Simulation summary

ordered Ga0.75Al0.25N (Pmn2_1), neutral vacant N site (Va_N), N-rich chemical potentials
functional: DFT-r2SCAN
formation energy: 4.70 eV

Zr4Co7Ge6 (Im-3m)
functional: DFT-r2SCAN
density: 8.32 g/cm³
energy above competing phases: -18 meV/atom
cohesive energy: 5.19 eV/atom
states at Fermi level: 0.40 per eV per atom

CuAuAl2O4 (P-6m2)
functional: DFT-r2SCAN
net magnetic moment: 0.00 μB per atom

Y4Ti3SnO14 (R-3m)
functional: r2SCAN+U
formation energy: -3.49 eV per atom

Lu3AlO6 (R-3)
functional: DFT-HSE06
net magnetic moment: 0.00 μB per atom

NbNi12Ga3 (P4/mmm), (113) surface
functional: DFT-r2SCAN
surface energy: 2.19 J/m²

Si2BAs (R3m)
functional: DFT-r2SCAN
calculated least direct gap: 0.95 eV

(1 1 -3) CrGeO2 surface (R-3m)
functional: DFT-r2SCAN
adsorption energy of whole H2 in r2SCAN: -0.19 eV

ZnAlAsSe (R3m), carriers: electrons
functional: HSE06 with spin-orbit coupling where it matters, over all directions
mean electron effective mass: 0.15 electron masses

(1 1 1) B-Ta2O5 surface
functional: DFT-r2SCAN
ionization potential: 7.62 eV

(-1 1 2) Ca4RuN4 surface (P-1)
functional: DFT-r2SCAN
surface energy: 0.83 J/m²

Y5Rh2Bi (I4/mcm)
functional: r2SCAN+rVV10
shear modulus: 20 GPa
Young's modulus: 53 GPa

HoCo2Ga3 (Cmcm)
functional: DFT-r2SCAN
formation energy: -0.41 eV per atom

MgZnTeS (P3m1)
functional: r2SCAN+rVV10
density: 4.07 g/cm³
energy above competing phases: 77 meV/atom
cohesive energy: 3.31 eV/atom

La2GaN (Cmcm), (130) surface
functional: DFT-r2SCAN
surface energy: 0.75 J/m²

LaSc4Au5 (P4/mmm)
functional: r2SCAN+rVV10
formation energy: -0.84 eV per atom